Calculated properties

When TiW3CN3 (P4mm, tetragonal) (same cell size and shape as Hf3TiCN3) is calculated with r2SCAN+SOC, the density of states within about 0.2 eV of the Fermi energy is 0.507 states/eV per atom.
We ran rev-vdW-DF2 on YCuSe2 (yttrium copper selenide) (R-3m, rhombohedral) and found that its mean atomic volume is 29.0 Å³/atom.
When unstrained WSrO4 (I41/a) is measured, the static permittivity is 7.9 (ceramic, microwave frequency). When scheelite WSrO4 (I4_1/a, tetragonal) (-0.75% axial strain in the [110] direction) is calculated with DFT (r2SCAN), the static dielectric constant κ is 8.7.
When B4PAsSb2 (I-42m, tetragonal) (+1.5% equibiaxial strain in (001)) is calculated with SevenNet-l3i5 (machine-learned potential), the E_strain is 4.476 meV/atom and the mean in-plane stress σ∥ (positive = tensile) is 3.112 GPa.
We ran AM05 on antiperovskite PtMn3N (Pm-3m, cubic) (remark: not the ground state) and found that its density of states within about 0.2 eV of the Fermi energy is 0.852 states/eV per atom, its degree of spin polarisation around EF is 32.14 % and its maximum local spin moment is 3.087 Bohr magnetons.
We ran hybrid DFT (HSE06) on Mg3Te2S (Cc) (at 0.5 GPa) and found that its calculated minimum vertical band gap is 3.216 eV.
When Ti2SiC (R3m) is calculated with PET-OMat-S (machine-learned potential), the mean atomic volume is 13.0 Å³/atom.
We ran DFT-PBEsol on B2Al4P5As (P3m1, trigonal) and found that its elastic stiffness constant C13 is 52.70 GPa, its elastic stiffness constant C33 is 230.6 GPa, its elastic stiffness constant C44 is 46.08 GPa, its VRH Poisson's ratio is 0.263, its empirically predicted hardness HV is 8.077 GPa and its polycrystalline longitudinal sound velocity is 7.718 km s⁻¹.
When Cu2LuLaO2Se2 (P4mm, tetragonal) (same cell size and shape as LaLuCu2O2Te2) is calculated with WC, the calculated band gap is 0.38 eV.
We ran DFT (r2SCAN) on Zr2WSi6 (zirconium tungsten silicide) (C222, orthorhombic) and found that its D_calc is 6.425 g/cm3, its mean nearest-neighbour (NN) spacing is 2.582 Å, its length of lattice vector a is 4.852 Å, its unit-cell parameter b is 8.515 Å, its length of lattice vector c is 6.691 Å and its average distance from the Zr site to its 10 nearest neighbors is 2.768 Å.
When intermetallic Ti2MoCu (Fm-3m, cubic) is calculated with PET-OMat-S (machine-learned potential), the incompressibility is 144 GPa.
We ran DFT (r2SCAN) on TiNiGe (titanium nickel germanide) (Pnma, orthorhombic) and found that its mean atomic volume is 13.7 Å³/atom.
We ran r2SCAN+D3(BJ) on ZrSHCl (R3m) (-2.4% uniaxial strain along [1-100]) and found that its mean atomic volume is 16.7 Å³/atom.
We ran DFT-PBEsol on Zn2Sn2Bi3As (zinc tin bismuth arsenide) (C2, monoclinic) and found that its density of states within about 0.2 eV of the Fermi energy is 0.071 states/eV per atom.
We ran HSE06+D3(BJ) on WMo3Se4Te4 (P3m1) (+1.12% shear strain between [1-100] and [11-20]) and found that its calculated minimum vertical band gap is 0.792 eV.
We ran DFT (r2SCAN) on TaRh2Zn (Fm-3m) and found that its mean atomic volume is 14.6 Å³/atom.